Simulation summary

gas-phase reaction Al(hfac)I2 → AlI2 + hfac, hfac: hexafluoroacetylacetonate by r2SCAN+rVV10//PBE0-D3(BJ) (remark: not checked against measurements) => 298 K enthalpy of reaction 540.0 kJ/mol
polar Pca2₁ ZrO$_{2}$ with cation-site Y and anion-site F fractions of 3.12% and 1.56% respectively, stress-free, one quasi-random Zr31YO63F cell by r2SCAN+rVV10 (remark: not checked against measurements) => K$_{VRH}$ 209 GPa, Hill-averaged shear modulus 107 GPa
water interstitial (H2O or 2 OH) in a-InGaZnO$_{4}$ (low density, 4.75 g cm⁻³), at a site beside a void where it rests at charge 0 as two hydroxyls, with O bonded to Zn at 2.08 Å, Zn at 2.13 Å, Zn at 2.16 Å, and O bonded to Zn at 1.99 Å, In at 2.12 Å, Fermi level at the conduction band minimum, against water vapour by DD-PBE0 (remark: a learned potential made the glass; not checked against measurements, and a related check on crystals missed; without dispersion; one site in one model) => defect formation energy E^f[X^q] for q = 0 -2.43 eV
Cu$_{2}$O(100) with 5.6×10¹⁴ cm⁻² bridging OH (copper native oxide model), reaction O-[C4H12NSi]* + Ru(EtCp)2 → O-Ru(EtCp)* + [C4H12NSi]EtCp (Ru(EtCp)2 = bis(ethylcyclopentadienyl)ruthenium) at a full inhibitor layer of bis(dimethylamino)dimethylsilane (bound by SiMe2(NMe2)2 + H* → SiC4H12N* + C2H7N; 1.4 per nm²), less one molecule per cell,, 1.43 nm² cell, gas at 10 Pa by transition-state theory on HSE06-D3(BJ)//r2SCAN+rVV10 (remark: not checked against measurements; from a constrained structure, not a true saddle; with estimated vibrations) => log10[k(250 °C)/s⁻¹] for the adsorbed precursor state reacting -35.6
4H-SiC(0001), with one OH on each top Si atom, etch step (*C)3Si(OH) + HF(g) + HF(g) → (*C)2SiF(OH) + *CH + HF(g) (HF breaking the Si-C back bond, with a second HF as the proton's relay), 0.98 nm² cell by r2SCAN+rVV10 (remark: on the hexagonally stacked one of this polytype's two terraces) => product Si-F bond length (new bond) 1.65 Å, product C-H bond length (new bond) 1.08 Å
beta-silicon nitride, titanium-carbon pair (TiSi–CSi), charge -2, C1 symmetry, atom: the defect's C, with 3 N and 1 Ti as neighbours by r2SCAN (remark: the ground state's spin is unsure; the defect has a further local mode, which wasn't calculated; further local modes may be missing) => on-site force constant along the stiffest axis (all other atoms fixed) 33.4 eV/Å², middle eigenvalue of the on-site force-constant matrix with all other atoms held fixed 24.4 eV/Å², self-force constant along the softest principal axis with the rest of the lattice frozen 19.1 eV/Å²
an adlayer of MoCp on Si-terminated Mo3Si(110), 2.03 nm² cell by RPBE//rev-vdW-DF2 (remark: not checked against measurements; lies above a mixture of thinner and denser layers in rev-vdW-DF2) => average formation energy per adsorbate at a coverage of 2.5 nm⁻², relative to bulk Mo and gas-phase CH$_{4}$ and H$_{2}$ 5.90 eV
amorphous Al2O3, one H2O molecule by r2SCAN+rVV10 (remark: not checked against measurements; a learned potential made the glass; for the intact gas, which may also react with the glass) => solution energy at the most stable site (relative to the free gas, negative if bound, median of 5 cells) -0.87 eV, median solution energy over 5 cells with zero-point correction (most favourable site in each, relative to the free gas, negative if bound) -0.74 eV
splitting of a free, rearranged SeI$_{4}$⁺ ion into neutral SeI$_{3}$ and a singly charged iodine cation by ωB97M-V//ωB97X-D3(BJ) (remark: not checked against measurements) => energy of dissociation at 0 K 3.32 eV
gallium oxide (Ga$_{2}$O$_{3}$) [C2/m, monoclinic], β-gallia-type structure, axes b < c < a, β = 104°, in hydrostatic tension by r2SCAN (remark: past the peak, where the crystal may have given way; past the first instability in r2SCAN) => hydrostatic tensile stress at a mean linear strain of 5% 5.92 GPa
tantalum adatom on copper (110) by transition-state theory on r2SCAN+rVV10 (remark: this method missed its lab check on barriers; the adatom is metastable, as it's lower once it enters or rearranges the surface; the prefactor is assumed, and may be tenfold off; only a scale, as the barrier is under 3 kT) => adatom-surface atom exchange rate per path at 250 °C 2.3e+11 s⁻¹, adatom-surface atom exchange rate per path at 400 °C 4.1e+11 s⁻¹
the gas-phase reaction Zn(tBu)2 → ZnH(tBu) + Me2C=CH2 by ωB97M(2)//PBE0-D3(BJ) (remark: not checked against measurements) => molar enthalpy of reaction, Δ_rH_m, at 298 K 75.1 kJ/mol